First-principles data

With r²SCAN+U, we obtain for VCrLaCaO6 (space group Pc, #7) a shear modulus of 97 GPa and a Young's modulus of 249 GPa.
Calculations on MgSb4Se7 (space group P-3m1, #164) with r²SCAN+rVV10 yield a shear modulus of 22 GPa and a Young's modulus of 56 GPa.
With r2SCAN, we obtain for ZnInGeAs3 (space group C2221) a shear modulus of 37 GPa and a Young's modulus of 93 GPa.
With r2SCAN, we obtain for Sn5O10P2 (space group P-1, #2) a shear modulus of 12 GPa and a Young's modulus of 30 GPa.
With r2SCAN, we obtain for CdAg (space group Pm-3m, #221) a shear modulus of 20 GPa and a Young's modulus of 55 GPa.
With r2SCAN, we obtain for SnPd8 (space group I4/mmm, #139) a shear modulus of 43 GPa and a Young's modulus of 119 GPa.
Calculations on SnSc3B (space group Pm-3m, #221) with PBEsol yield a shear modulus of 73 GPa and a Young's modulus of 172 GPa.
With r²SCAN+rVV10, we obtain for AlGa2AsTe3 (space group Pc, #7) a shear modulus of 27 GPa and a Young's modulus of 68 GPa.
Calculations on Sn4Fe (space group P4/mmm, #123) with r2SCAN yield a shear modulus of 37 GPa and a Young's modulus of 91 GPa.
Calculations on HfNiAu (space group Pnma) with r2SCAN yield a shear modulus of 53 GPa and a Young's modulus of 145 GPa.
With r²SCAN+rVV10, we obtain for yttrium zirconate (space group Fd-3m, #227) a shear modulus of 98 GPa and a Young's modulus of 248 GPa.
Calculations on Au7Y3Si4 (space group C2/m, #12) with r2SCAN yield a shear modulus of 45 GPa and a Young's modulus of 121 GPa.
With r2SCAN, we obtain for Ni3Si4 (space group R-3m, #166) a shear modulus of 69 GPa and a Young's modulus of 183 GPa.
With r²SCAN+rVV10, we obtain for RhNiTi2Sb2 (space group R3m, #160) a shear modulus of 51 GPa and a Young's modulus of 136 GPa.
With r2SCAN, we obtain for D022 Ni3W a shear modulus of 108 GPa and a Young's modulus of 286 GPa.
With r²SCAN+rVV10, we obtain for LiZr2As3O12 (space group R-3c, #167) a shear modulus of 36 GPa and a Young's modulus of 92 GPa.
With r²SCAN+U, we obtain for CrSn(PO4)2 (space group P21/m) a shear modulus of 36 GPa and a Young's modulus of 84 GPa.
With r2SCAN, we obtain for Ta2Ge (space group I4/mmm, #139) a shear modulus of 99 GPa and a Young's modulus of 254 GPa.
With r2SCAN, we obtain for Zn3Ni2La (space group P6/mmm, #191) a shear modulus of 41 GPa and a Young's modulus of 108 GPa.
Calculations on Ni3CoSi4 (space group Pm, #6) with r2SCAN yield a shear modulus of 91 GPa and a Young's modulus of 236 GPa.
Calculations on Rb3Ge4 (space group Immm) with r2SCAN yield a shear modulus of 10 GPa and a Young's modulus of 26 GPa.
Calculations on Li3La4Bi8 (space group P-4m2) with r²SCAN+rVV10 yield a shear modulus of 28 GPa and a Young's modulus of 69 GPa.
Calculations on Sc4SbTe3 (space group R-3m, #166) with r²SCAN+rVV10 yield a shear modulus of 37 GPa and a Young's modulus of 94 GPa.
With r²SCAN+rVV10, we obtain for ordered BeTe0.5Se0.5 (space group P-4m2, #115) a shear modulus of 49 GPa and a Young's modulus of 119 GPa.
With r²SCAN+rVV10, we obtain for Pd3YS4 (space group Pm-3n, #223) a shear modulus of 28 GPa and a Young's modulus of 78 GPa.
With r²SCAN+rVV10, we obtain for Cu3Ga (space group P63/mmc) a shear modulus of 54 GPa and a Young's modulus of 146 GPa.
Calculations on LaSbS3 (space group P212121) with r2SCAN yield a shear modulus of 20 GPa and a Young's modulus of 51 GPa.
Calculations on Al6FeSi2 (space group P-62m, #189) with r2SCAN yield a shear modulus of 65 GPa and a Young's modulus of 161 GPa.
With r2SCAN, we obtain for LaCrO3 (space group R-3c) a shear modulus of 89 GPa and a Young's modulus of 232 GPa.
With r2SCAN, we obtain for CuSbAs2 (space group P2_1/c, #14) a shear modulus of 30 GPa and a Young's modulus of 77 GPa.
With r2SCAN, we obtain for Co3Pt4 (space group I4/mmm) a shear modulus of 97 GPa and a Young's modulus of 257 GPa.
With r2SCAN, we obtain for Cu3YLa (space group Cmcm, #63) a shear modulus of 15 GPa and a Young's modulus of 41 GPa.